Calculations on chalcopyrite MgGeAs₂ with PBE+D3(BJ) (remark: doubtful: it includes the strain energy of another functional's geometry) yield a heat of formation of -0.22 eV/atom.

Calculations on a neutral missing Ge atom (4-fold site) in ordered Ge₁.₅Si₁.₅N₄ (space group Imm2) (28-site supercell, all Δμ = 0 relative to the elemental phases) with PET-MAD-S 1.6 (machine-learned potential) (remark: doubtful: the cell, or its vacuum, may be too small for this result) yield a ΔEf of 7.98 eV.

With PBEsol, we obtain for Ti₂CSn MAX phase an electronic density of states near the Fermi level (within about 0.4 eV) of 0.493 states/eV per atom.

With SevenNet-l3i5+D3(BJ) (machine-learned potential), we obtain for the (11-20) surface of ScCdInO4 (space group R3m) (6.8 Å film) a surface energy γ of 1.15 J/m2.